Computed values

Q: What does DFT-PBE give for Cu4Cl3Br in No. 123 (remark: doubtful: it includes the strain energy of another functional's geometry)?
A: The ΔHf is 0.11 eV atom⁻¹.

Task: estimate the DFT-PBEsol result for GaSc5N6 in No. 12.
Answer: ΔHf -1.74 eV atom⁻¹

Task: estimate the DFT-PBEsol result for Zn2Cd5S7 in No. 160.
Answer: ΔHf -0.65 eV atom⁻¹

Q: What does SevenNet-l3i5 (machine-learned potential) give for AlGaIn2N4 in No. 160?
A: The ΔHf is -0.36 eV atom⁻¹.

Q: What does revPBE give for NbTaO4 in No. 65?
A: The ΔHf is -2.53 eV atom⁻¹.

Q: What does DFT (LDA) give for Ag3SbO3 in No. 217 (remark: doubtful: it includes the strain energy of another functional's geometry)?
A: The ΔHf is -0.54 eV atom⁻¹.

Q: What does DFT-PBE give for Al8Cu2Ni5Co in No. 65?
A: The ΔHf is -0.55 eV atom⁻¹.

Q: What does DFT-PBE give for NiPt2Co in No. 47?
A: The ΔHf is -0.10 eV atom⁻¹.

Task: estimate the MACE-MPA-0 (machine-learned potential) result for InAgEu6 in No. 187.
Answer: ΔHf -0.15 eV atom⁻¹

Task: estimate the DFT-PBE result for Ru2Si5 in No. 123.
Answer: ΔHf -0.26 eV atom⁻¹

Q: What does PET-MAD-S 1.6 (machine-learned potential) give for In4Al2P5As in Pmm2?
A: The ΔHf is -0.47 eV atom⁻¹.

Q: What does DFT-r2SCAN give for Al6P3As2Sb in No. 8?
A: The ΔHf is -0.59 eV atom⁻¹.

Q: What does DFT-PBEsol give for AlGa2SbAs2 in No. 44?
A: The ΔHf is -0.24 eV atom⁻¹.

Task: estimate the DFT (LDA) result for HfZrCrN3 in P3m1 (remark: doubtful: it includes the strain energy of another functional's geometry).
Answer: ΔHf -1.61 eV atom⁻¹

Q: What does DFT-PBEsol give for La3TiAl2O9 in Cmmm?
A: The ΔHf is -3.38 eV atom⁻¹.

Task: estimate the AM05 result for HgY2P2Br2 in No. 160 (remark: doubtful: it includes the strain energy of another functional's geometry).
Answer: ΔHf -1.05 eV atom⁻¹

Q: What does DFT-PBE give for BiInTl2F6 in No. 225 (remark: doubtful: it includes the strain energy of another functional's geometry)?
A: The ΔHf is -1.98 eV atom⁻¹.

Task: estimate the PBE+D3(BJ) result for Sn4S3Se5 in P3m1.
Answer: ΔHf -0.20 eV atom⁻¹

Task: estimate the DFT-PBE result for Ta3Mn2B in P4132.
Answer: ΔHf -0.02 eV atom⁻¹

Task: estimate the PBE+D3(BJ) result for MoWS4 in No. 164.
Answer: ΔHf -0.99 eV atom⁻¹

Q: What does rSCAN give for rock-salt germanium monosulfide in No. 225?
A: The ΔHf is -0.17 eV atom⁻¹.
Measurements on GeS (Pnma) find a formation enthalpy of -69 kJ/mol (298 K).

Q: What does RPBE give for L12 Au3Ni in No. 221?
A: The ΔHf is 0.10 eV atom⁻¹.

Q: What does DFT-PBEsol give for SbGaP2 in No. 156?
A: The ΔHf is 0.02 eV atom⁻¹.

Q: What does PET-OMAD-S (machine-learned potential) give for AgCuN in P63/mmc (started as P63mc)?
A: The ΔHf is 0.75 eV atom⁻¹.